Simulation summary

compound; symmetry; system; method; remark; result; measured
PbBi2Se4; R-3m, rhombohedral; -; HSE06+D3; -; V/N 27.5 Å³ per atom; -
TlNd3Te2; C2/m; -; HSE; 4f levels left out; calculated E_g 0.00 eV; -
ordered Cd0.2Zn0.8S; Cmc21, orthorhombic; -; r²SCAN; -; ε_∞ (r2SCAN) 5.40; Cd0.2Zn0.8S (alloy): electronic permittivity = 5.1 (infrared reflection)
ordered Hf0.5Ti0.5N; R-3m, rhombohedral; -; r²SCAN; -; Φ for the most stable face and termination at the N-rich extreme 2.35 eV; -
CdCN2; R-3m, rhombohedral; -; r²SCAN; -; "density ρ 4.80 g cm⁻³; formation energy ΔE_cp relative to the most competing phases -12 meV per atom; crystal binding energy relative to isolated atoms 4.58 eV per atom"; -
Ca7ZnMo8O32; P1, triclinic; -; r²SCAN; -; "elastic shear modulus 36 GPa; Young modulus 93 GPa"; -
SrLaAuSi3; Fmmm; neutral Au vacancy, Au-rich; r²SCAN; -; ΔE_f 1.79 eV; -
MgZn2Te3; Imm2; -; r²SCAN; -; V/N 30.3 Å³ per atom; -